First-principles data

4H-SiC (#186), silicon-site boron (B$_{\mathrm{Si}}$), 4H structure, h site of the Si sublattice, defect charge -1, 1 × 10^20 defects per cm³, scattering by free carriers omitted, mean over directions by PBEsol (partly with r²SCAN force constants) + T-matrix and Boltzmann transport (remark: the same calculation in r2SCAN missed its lab check on dopants that give free carriers) => lattice thermal conductivity at 300 K with defect scattering from the mass difference only 365 W/m-K